Q: What does RPBE give for NbTaN₂ (space group P-6m2, no. 187)?
A: The DOS within ~0.4 eV of EF is 0.085 states/eV per atom.

Task: estimate the GGA-PBE result for the (010) surface of Al₂Sc₃N₅ (space group Immm, no. 71) (6.6 Å thin film).
Answer: avg. NN distance rNN 2.116 angstrom, z_max − z_min of the slab's atomic positions 4.492 angstrom and smallest interatomic separation 2.016 angstrom

Task: estimate the GGA-PBEsol result for the (10-10) surface of FeSb (space group P6₃/mmc, no. 194) (6.8 Å thin film) (remark: doubtful).
Answer: net magnetization 0.83 Bohr magnetons per atom

Task: estimate the revPBE result for the (100) surface of NbTiO4 (space group I-4m2) (7.9 Å film) (remark: doubtful: it includes the strain energy of another functional's geometry).
Answer: E_surf 0.50 J/m2

Task: estimate the PET-MAD-S 1.6 (machine-learned potential) result for Sb₄As₃Br₃ (space group C2/m, no. 12) (remark: doubtful: it includes the strain energy of another functional's geometry).
Answer: formation energy per atom -0.20 eV/atom

Q: What does r²SCAN give for As_S (next to 1 Hg and 3 Mg) in HgMgS₂ (space group R3m, no. 160) (site fraction 1/14)?
A: The maximum local spin moment is 0.212 μ_B.

Task: estimate the GGA-PBE result for Sn_Sb (site 2 of 4) in AlGa₃Sb₄ (space group P3m1, no. 156) (25% Sn-doped).
Answer: calculated E_gap (HOMO-LUMO) 0.000 eV

Task: estimate the GGA-PBEsol result for Zn_Ga in GaScYN₃ (space group P3m1, no. 156) (site fraction 1/4).
Answer: cell parameter a 3.247 angstrom, lattice constant c 7.658 angstrom, avg. dopant–NN distance (6 neighbors) 2.251 angstrom and atomic volume change ΔΩ/Ω0 0.470 %

Task: estimate the GGA-PBE result for the (101) surface of Pb₄SiGe (space group P4/mmm, no. 123) (12.4 Å thin film).
Answer: avg. NN distance rNN 3.044 angstrom, z_max − z_min of the slab's atomic positions 10.16 angstrom and smallest interatomic separation 2.994 angstrom

Task: estimate the rev-vdW-DF2 result for a neutral Sn-on-Ti antisite in TiSn2Se6 (space group P-3m1) (36-atom cell).
Answer: calculated E_gap (HOMO-LUMO) 0.000 eV

Q: What does GGA-PBEsol give for an ultrathin sheet of BiSbS₃?
A: The cell parameter a is 3.920 angstrom, the b lattice parameter is 6.878 angstrom, the avg. NN distance rNN is 2.652 angstrom, the thickness excluding van der Waals radii is 6.528 angstrom and the average bond length from Sb to its 3 closest atoms is 2.585 angstrom.

Q: What does GGA-PBEsol give for the (111) surface of L12 TiPd3 (space group Pm-3m) (8.9 Å film)?
A: The calculated bandgap is 0.00 eV.